Within LDA, Sr5Mg (space group R32) (remark: doubtful: the average over energy may be far from the value at the Fermi level itself, and can even change the other way) is found to have a D(E) averaged from about 0.2 eV below to about 0.2 eV above E$_F$ of 1.236 states/eV per atom.
MgWRh$_2$ (space group P4/mmm) (ε$_{biax}$ = +4.5% in the (100) plane) was studied in TASK, where its D(E) averaged from about 0.2 eV below to about 0.2 eV above E$_F$ equals 0.626 states/eV per atom.
Within optPBE-vdW, CoIn$_2$Cu (space group P4/mmm) (remark: not the ground state) is found to have a D(E) averaged from about 0.2 eV below to about 0.2 eV above E$_F$ of 0.406 states/eV per atom, an average v$_F$ of 5.711 10⁵ m/s, a spin polarization near the Fermi level of -14.64 % and a largest atomic spin magnetic moment of 0.745 μB.
Within HSE06, Cu3Ag (space group Cmmm) is found to have a D(E) averaged from about 0.2 eV below to about 0.2 eV above E$_F$ of 0.233 states/eV per atom and an average v$_F$ of 12.10 10⁵ m/s.
Within HSE06, La2CdSi (space group Pmmm) is found to have a D(E) averaged from about 0.2 eV below to about 0.2 eV above E$_F$ of 0.461 states/eV per atom.
ordered Sn$_{0.5}$Ge$_{2.5}$C (space group R3m) (ε$_{biax}$ = -0.75% in the (0001) plane) was studied in GFN1-xTB (tight binding), where its D(E) averaged from about 0.2 eV below to about 0.2 eV above E$_F$ equals 0.123 states/eV per atom, its energy difference ΔE with respect to the unstrained lattice equals 0.794 meV per atom and its average in-plane stress (tensile positive) equals -0.996 GPa.
Within HSE06, Sc3SbSe2 (space group Immm) (at 0.5 GPa) is found to have a D(E) averaged from about 0.2 eV below to about 0.2 eV above E$_F$ of 0.422 states/eV per atom.
Ni2AuGa (space group Fm-3m) was studied in r²SCAN, where its D(E) averaged from about 0.2 eV below to about 0.2 eV above E$_F$ equals 0.551 states/eV per atom and its average v$_F$ equals 5.749 10⁵ m/s.
Within LDA+SOC, L10 AuCu (space group P4/mmm) (+1% uniaxial strain along [100]) is found to have a D(E) averaged from about 0.2 eV below to about 0.2 eV above E$_F$ of 0.298 states/eV per atom and an average v$_F$ of 9.212 10⁵ m/s.
W$_2$PtIr (space group Amm2) (same cell size and shape as W$_2$PtAg) was studied in LDA, where its D(E) averaged from about 0.2 eV below to about 0.2 eV above E$_F$ equals 0.791 states/eV per atom.
TaPd$_2$P$_2$ (space group P$\bar{3}$m1) was studied in HISS, where its D(E) averaged from about 0.2 eV below to about 0.2 eV above E$_F$ equals 0.314 states/eV per atom.
Within AM05, MoAl$_4$ (space group R$\bar{3}$m) is found to have a D(E) averaged from about 0.2 eV below to about 0.2 eV above E$_F$ of 0.442 states/eV per atom.